Computed values

trigonal Pd₂P₂O₇ (palladium(II) diphosphate) (#162) was studied in r2SCAN meta-GGA, where its formation energy equals -1.5 eV/atom.

hexagonal Fe(IO₃)₃ (ferric iodate) (#173) was studied in r2SCAN meta-GGA, where its formation energy equals -0.5 eV/atom.

monoclinic Ba₄Fe₄O₉F₂ (#3) was studied in r2SCAN meta-GGA, where its formation energy equals -2.5 eV/atom.

orthorhombic Li₄TiO₄ (lithium orthotitanate) (#23) was studied in r2SCANh, where its formation energy equals -2.5 eV/atom.